Computed values

When an O atom (bonded to 1 Ga and 2 Zn; 3.25 Å from the defect) at interstitial H (charge +1; as a hydroxyl; nearest metals Ga at 2.4 Å, Zn at 2.5 Å, Ga at 2.7 Å, Ga at 3.4 Å and Zn at 3.5 Å) in low-density a-InGaZnO4 (ρ = 5.24 g/cm³) is calculated with HSE06 on r2SCAN geometries (remark: such values missed their lab check; a learned potential made the glass), the quadrupole coupling C_Q of ¹⁷O is 5.26 MHz.